- ScAuGa (space group P-62m): DFT-r2SCAN Sc 3d electron count per atom (filled states) 1.8, occupied Sc 3d band centre relative to E_F -2.43 eV, Au 5d electron count per atom (filled states) 9.5, occupied Au 5d band centre relative to E_F -5.68 eV, Ga 4s electron count per atom (filled states) 1.3, occupied Ga 4s band centre relative to E_F -6.86 eV
- La2Ir4GaAs3 (space group P-4m2): DFT-r2SCAN La 5d electron count per atom (filled states) 2.2, occupied La 5d band centre relative to E_F -3.06 eV, La 4f electron count per atom (filled states) 0.2, occupied La 4f band centre relative to E_F -2.09 eV, Ir 5d electron count per atom (filled states) 7.9, occupied Ir 5d band centre relative to E_F -3.19 eV
- Ag2Au4Sn3 (space group C2/m): DFT-r2SCAN Ag 4d electron count per atom (filled states) 9.8, occupied Ag 4d band centre relative to E_F -4.67 eV, Au 5d electron count per atom (filled states) 9.7, occupied Au 5d band centre relative to E_F -4.71 eV, Sn 5s electron count per atom (filled states) 1.7, occupied Sn 5s band centre relative to E_F -7.18 eV
- C18H38N4O8 (space group P-1): r²SCAN+rVV10 C 2p electron count per atom (filled states) 2.8, carbon 2p band centre (filled states only, valence band top at zero) -4.58 eV, H 1s electron count per atom (filled states) 0.6, hydrogen 1s band centre (filled states only, valence band top at zero) -5.25 eV, O 2p electron count per atom (filled states) 4.8, oxygen 2p band centre (filled states only, valence band top at zero) -2.75 eV
- Ba2Au2Bi (space group Immm): r²SCAN+rVV10 Bi 6p electron count per atom (filled states) 4.4, occupied Bi 6p band centre relative to E_F -2.26 eV
- Y2Pt3AgAl4 (space group P-4m2): DFT-r2SCAN Y 4d electron count per atom (filled states) 2.0, occupied Y 4d band centre relative to E_F -2.42 eV, Pt 5d electron count per atom (filled states) 9.1, occupied Pt 5d band centre relative to E_F -3.85 eV, Ag 4d electron count per atom (filled states) 9.7, occupied Ag 4d band centre relative to E_F -5.79 eV
- Hg2As3Br (space group C2/c): r²SCAN+rVV10 Hg 5d electron count per atom (filled states) 9.9, mercury 5d band centre (filled states only, valence band top at zero) -6.53 eV, As 4s electron count per atom (filled states) 1.8, arsenic 4s band centre (filled states only, valence band top at zero) -10.56 eV, As 4p electron count per atom (filled states) 3.5, Br 4p electron count per atom (filled states) 5.7
- C10H12Br4CoN2 (space group P-1): r²SCAN+rVV10 N 2p electron count per atom (filled states) 2.8, nitrogen 2p band centre (filled states only, valence band top at zero) -7.23 eV, H 1s electron count per atom (filled states) 0.6, hydrogen 1s band centre (filled states only, valence band top at zero) -6.90 eV, Co 3d electron count per atom (filled states) 7.4, cobalt 3d band centre (filled states only, valence band top at zero) -2.10 eV
- CaLaAgAl (space group F-43m): DFT-r2SCAN Al 3p electron count per atom (filled states) 2.6, occupied Al 3p band centre relative to E_F -1.13 eV
- BaAg2SbCl8 (space group P-1): r²SCAN+rVV10 Sb 5p electron count per atom (filled states) 2.0, Cl 3p electron count per atom (filled states) 5.5, occupied Cl 3p band centre relative to E_F -2.83 eV
- NdAsO4 (space group P21/c): DFT-r2SCAN Nd 5d electron count per atom (filled states) 1.1, neodymium 5d band centre (filled states only, valence band top at zero) -2.62 eV, As 4s electron count per atom (filled states) 0.6, arsenic 4s band centre (filled states only, valence band top at zero) -7.73 eV, As 4p electron count per atom (filled states) 1.2, arsenic 4p band centre (filled states only, valence band top at zero) -4.28 eV
- C8H8N2O4S2 (space group P2_1/c): r²SCAN+rVV10 N 2p electron count per atom (filled states) 3.1, nitrogen 2p band centre (filled states only, valence band top at zero) -6.06 eV, S 3p electron count per atom (filled states) 4.3, sulfur 3p band centre (filled states only, valence band top at zero) -1.29 eV